DFT results

Ti3Ir2Pt [No. 123], ε_biax = +1.2% in the (001) plane
functional: PET-OMAD-S (machine-learned potential)
E(ε) − E(0): 3.834 meV atom⁻¹
mean in-plane stress (negative in compression): 3.340 GPa

Zn4SSe2Te [No. 121], -3% axial strain along [001] at fixed cross-section
functional: r²SCAN+rVV10+SOC
E(ε) − E(0): 5.946 meV atom⁻¹
applied uniaxial stress (σ > 0 for tension): -2.807 GPa

beta-BaHfP2O8, ε_biax = +1.5% in the (0001) plane
functional: DFT (PBEsol)
E(ε) − E(0): 4.606 meV atom⁻¹
mean in-plane stress (negative in compression): 3.263 GPa

1T-hafnium diselenide, +5.4% shear deformation between [1-100] and [11-20]
functional: r²SCAN+rVV10
E(ε) − E(0): 11.77 meV atom⁻¹
shear component of the stress tensor: 2.765 GPa

cassiterite (tin dioxide), +1.2% shear deformation between [001] and [110]
functional: rigid-ion Morse (force field)
E(ε) − E(0): 0.675 meV atom⁻¹
shear component of the stress tensor: 1.505 GPa

ZnInAlS4 [I-4], +3% biaxial strain in the (100) plane, other dimensions held
functional: r2SCAN meta-GGA
E(ε) − E(0): 12.28 meV atom⁻¹
mean in-plane stress (negative in compression): 2.730 GPa

InGa2AlSb4 [No. 111], (001)-plane biaxial strain: +2%, cell clamped out of plane
functional: DFT (PBEsol)
E(ε) − E(0): 7.256 meV atom⁻¹
mean in-plane stress (negative in compression): 1.889 GPa

orthorhombic tridymite (silica) [No. 20], -3% axial strain along [001] at fixed cross-section
functional: DFT (PBEsol)
E(ε) − E(0): 2.674 meV atom⁻¹
applied uniaxial stress (σ > 0 for tension): -1.927 GPa

TiWCoCu [Pmmm], +2% uniaxial strain along [001]
functional: MACE-MPA-0 (machine-learned potential)
E(ε) − E(0): 1.252 meV atom⁻¹
applied uniaxial stress (σ > 0 for tension): 1.546 GPa

ordered Sc0.5Al0.5N [No. 166], +2.25% shear deformation between [1-100] and [11-20]
functional: r2SCAN meta-GGA
E(ε) − E(0): 2.769 meV atom⁻¹
shear component of the stress tensor: 4.011 GPa

Rb3CuI2 [Immm], +1% biaxial strain in the (001) plane
functional: SG4
E(ε) − E(0): 0.412 meV atom⁻¹
mean in-plane stress (negative in compression): 0.148 GPa

Sc2AlN3 [No. 164], ε_biax = -1.5% in the (0001) plane
functional: DFT (PBEsol)
E(ε) − E(0): 8.070 meV atom⁻¹
mean in-plane stress (negative in compression): -8.563 GPa

In2Ga2Se3Te [No. 8], ε_biax = -1% in the (100) plane
functional: DFT-LDA
E(ε) − E(0): 1.586 meV atom⁻¹
mean in-plane stress (negative in compression): -0.953 GPa

LuTaS4 [No. 15], +1.5% axial strain along [001] at fixed cross-section
functional: DFT (PBEsol)
E(ε) − E(0): 2.360 meV atom⁻¹
applied uniaxial stress (σ > 0 for tension): 2.464 GPa

Ba2Ag5LaSe5S [No. 8], ε_biax = -1% in the (010) plane
functional: r2SCAN meta-GGA
E(ε) − E(0): 1.391 meV atom⁻¹
mean in-plane stress (negative in compression): -0.862 GPa

SrLi2GeS2Se2 [No. 5], (001)-plane biaxial strain: +2%, cell clamped out of plane
functional: MS0
E(ε) − E(0): 5.265 meV atom⁻¹
mean in-plane stress (negative in compression): 1.942 GPa

In3AlAs2Sb2 [No. 25], +3% axial strain along [010] at fixed cross-section
functional: r2SCAN meta-GGA
E(ε) − E(0): 7.840 meV atom⁻¹
applied uniaxial stress (σ > 0 for tension): 2.622 GPa

orthorhombic NiGe [Pnma], -1.5% uniaxial strain along [010]
functional: r²SCAN+rVV10
remark: doubtful
E(ε) − E(0): 0.746 meV atom⁻¹

PbGe8Si3 [No. 156], +0.75% shear deformation between [1-100] and [11-20]
functional: MACE-MPA-0 (machine-learned potential)
E(ε) − E(0): 0.149 meV atom⁻¹
shear component of the stress tensor: 0.268 GPa

TiZr2S2Se4 [No. 12], ε_biax = +0.75% in the (010) plane
functional: r²SCAN+D3(BJ)
E(ε) − E(0): 0.715 meV atom⁻¹
mean in-plane stress (negative in compression): 0.641 GPa

L12 TaCo3 [No. 221], (001)-plane biaxial strain: +1.5%, cell clamped out of plane
functional: PET-MAD-S 1.6 (machine-learned potential)
E(ε) − E(0): 8.580 meV atom⁻¹
mean in-plane stress (negative in compression): 7.640 GPa

Ga2Te5 [I4/m], -1.2% biaxial strain in the (001) plane
functional: r2SCAN meta-GGA
E(ε) − E(0): 1.296 meV atom⁻¹
mean in-plane stress (negative in compression): -0.475 GPa

BaHfBi2 [R-3m], +2% biaxial strain in the (0001) plane, other dimensions held
functional: PET-OMat-S (machine-learned potential)
E(ε) − E(0): 7.667 meV atom⁻¹
mean in-plane stress (negative in compression): 1.678 GPa

CsNaSeF6 [No. 149], ε_biax = -2% in the (0001) plane
functional: r2SCAN meta-GGA
E(ε) − E(0): 1.980 meV atom⁻¹
mean in-plane stress (negative in compression): -0.797 GPa